First-principles data

According to PBEsol, the (110) facet of Mn5Fe2Ni3 [#65] (4.6 Å thick layer) (remark: doubtful) has a nearest-neighbor distance averaged over all atoms of 2.324 angstrom, a slab thickness between the outermost nuclei of 4.086 angstrom and a shortest interatomic distance of 2.143 angstrom. At the r2SCAN+D3(BJ) level, SnSbSe3 [#148] shows a cell volume per atom of 28.6 Å^3/atom. At the HSE06 level, La4N2O3 [#12] shows an E_f of -2.47 eV per atom. According to AM05, FePd2Al4 [R-3m] has a mean density of states in a window of roughly ±0.4 eV centred on E_F of 0.482 states/eV per atom. At the HSE06 level, a neutral Cu interstitial in In4GaAlN6 [R3] (24-atom cell, from the pure elements) (remark: doubtful: it includes the strain energy of another functional's geometry) shows an energy of formation of 3.79 eV. According to r2SCAN+D4, a neutral F interstitial in CuSiF6 [P-1] (32-atom cell) has a total magnetization of the cell of 5 Bohr magnetons and a largest local spin magnetic moment μ_spin of 1.066 Bohr magnetons. At the PBEsol level, a neutral native gallium interstitial in Zr4PtGa3 [#25] (cell size N_atoms = 32) shows a mean density of states in a window of roughly ±0.4 eV centred on E_F of 0.684 states/eV per atom. At the PBEsol level, K2Rb2CdP2 [R3m] shows an electron band mass of 0.26 m_0. According to HSE06, Hf substituting for Ba in Ba2Nb5O9 [P4/mmm] (1 in 4) has a mean density of states in a window of roughly ±0.4 eV centred on E_F of 0.166 states/eV per atom. According to PBEsol+D3(BJ), the (110) surface of GaAsO4 [C2221] (10.0 Å film) (remark: doubtful: it includes the strain energy of another functional's geometry) has a surface formation energy of 0.54 J m⁻². At the LDA level, a substitutional silver impurity at the zirconium site in Co2ZrSi2 [#139] (on 1 of 5 sublattice sites) shows a mean density of states in a window of roughly ±0.4 eV centred on E_F of 0.565 states/eV per atom. At the MACE-MPA-0 (machine-learned potential) level, Mo substituting for Cu in L11 PtCu [R-3m] (1 in 16) shows a ΔE_sub of 0.49 eV.